First-principles data

Crystal, System, Functional, Remark, Oxygen-17 quadrupolar coupling C_Q [MHz]
non-crystalline InGaZnO₄ formed by cooling at 270 kelvin per picosecond, "O atom (bonded to 1 In and 3 Zn; 3.54 Å from the defect) at interstitial H (charge +1; as a hydroxyl; nearest metals Zn at 2.5 Å, Zn at 2.5 Å, In at 2.7 Å, Ga at 3.0 Å and Ga at 3.0 Å)", LAK on r2SCAN geometries, such values missed their lab check; a learned potential made the glass, 1.93